Simulation summary

amorphous HfO2, reaction Hf-O + HCl → Hf-Cl + H-O of one molecule with one Hf-O bond, at one 1.92 Å bond picked for a low transition state and for a low product, with the attacked Hf bonded to 7 O, and the leaving O to 2 Hf at an angle of 113° to the bond, in the product; r2SCAN+rVV10 (remark: a learned potential made the glass; other bonds change too; the molecule falls apart with no barrier; the attacked bond doesn't fully break); leaving-group distance d(Hf–O_lg) at the attacked Hf 2.07 Å; interatomic distance from the attacked Hf center to the Cl of the reacting molecule 2.71 Å; separation of the migrating hydrogen from the molecule-derived chlorine 2.02 Å; interatomic distance between the departing O and the migrating H 0.97 Å